formula	symmetry	case	method	remark	formation energy [eV]
BCa2Ir	R3m	neutral V(Ca) (site 2 of 2), 28-atom simulation cell, with respect to the elemental phases	vdW-DF	doubtful: it includes the strain energy of another functional's geometry	1.69
In6Ga2P3As5	P1	neutral In vacancy (site 5 of 6), 32-atom cell, from the pure elements	BEEF-vdW	doubtful: it includes the strain energy of another functional's geometry	2.92
Ag3In3Ni4	P-3m1	neutral C(i), 30-atom simulation cell, with respect to the elemental phases	DFT-PBEsol	-	0.52
Sr2ScTiO6	C2/m	neutral O vacancy (4-fold site), 30-atom cell, from the pure elements	MACE-MPA-0 (machine-learned potential)	-	-0.47
CMo2Si2Sr	P4/mmm	neutral H(i), 24-atom simulation cell, with respect to the elemental phases	hybrid DFT (HSE06)	doubtful: it includes the strain energy of another functional's geometry	0.30
Al4As3Sb	Amm2	neutral V(Al) (site 2 of 5), 48-atom simulation cell, with respect to the elemental phases	optB88-vdW	doubtful: it includes the strain energy of another functional's geometry	2.66
Ir5Sc4Y	P4/mmm	neutral V(Sc) (14-fold site), 40-atom simulation cell, with respect to the elemental phases	DFT (r2SCAN)	doubtful	4.10
AuInNiSn	P3m1	neutral V(Ni) (next to 2 Au and 6 Sn), 36-atom simulation cell, with respect to the elemental phases	hybrid DFT (HSE06)	doubtful: it includes the strain energy of another functional's geometry	1.10
BaCoO8S2	C2/m	neutral Co(i), 36-atom simulation cell, with respect to the elemental phases	DFT-PBEsol	-	3.28
Ni5Cu2Ga	I4/mmm	neutral Ni vacancy (next to 4 Ga and 8 Ni), 32-atom cell, from the pure elements	r2SCAN+rVV10	doubtful: it includes the strain energy of another functional's geometry	1.47
Au2Pd3Pt	P4/mmm	neutral Pd(Au), 24-atom simulation cell, with respect to the elemental phases	DFT-PBEsol	-	0.11
BaGeP2	I-42d	neutral V(Ge), 32-atom simulation cell, with respect to the elemental phases	r2SCAN+SOC	doubtful: it includes the strain energy of another functional's geometry	3.40
SbSe2Tl	P1	neutral Sb(Tl) (site 1 of 2), 32-atom simulation cell, with respect to the elemental phases	rev-vdW-DF2	doubtful: it includes the strain energy of another functional's geometry	1.35
ZnMn2SnO6	R3	neutral Mn-on-Sn antisite, 40-atom cell, from the pure elements	r2SCAN+rVV10	-	-0.80
Al4NP3	Amm2	neutral Al vacancy (next to 4 P), 32-atom cell, from the pure elements	optB88-vdW	doubtful: it includes the strain energy of another functional's geometry	3.79
As5GaIn4	Cm	neutral V(In) (site 4 of 4), 30-atom simulation cell, with respect to the elemental phases	PET-OMat-S (machine-learned potential)	-	3.04
Y3NiAl3Ge2	P31m	neutral Ge-on-Al antisite, 27-atom cell, from the pure elements	MS-B86bl	doubtful: it includes the strain energy of another functional's geometry	0.21
Rb2KAs	P63/mmc	neutral F interstitial, 32-atom cell, from the pure elements	hybrid DFT (HSE06)	doubtful: it includes the strain energy of another functional's geometry	-4.30
Ag2Al9Ti	P4/mmm	neutral V(Ag), 48-atom simulation cell, with respect to the elemental phases	hybrid DFT (HSE06)	doubtful: it includes the strain energy of another functional's geometry	0.03
GeO8Ti3	P2	neutral V(Ti) (site 1 of 3), 24-atom simulation cell, with respect to the elemental phases	hybrid DFT (HSE06)	-	16.49
HfTiSe3Te	P21/m	neutral Cu interstitial, 24-atom cell, from the pure elements	DFT (LDA)	doubtful: it includes the strain energy of another functional's geometry	0.37
CdMgSSe	Cm	neutral V(Mg) (next to 3 S and 1 Se), 36-atom simulation cell, with respect to the elemental phases	PET-OMat-S (machine-learned potential)	-	5.23
Ag5InF8	C2/m	neutral F vacancy (site 1 of 3), 28-atom cell, from the pure elements	DFT-PBEsol	-	3.18
ZnN6	P1	neutral Ag interstitial, 28-atom cell, Zn-rich	DFT (LDA)	doubtful: it includes the strain energy of another functional's geometry	2.17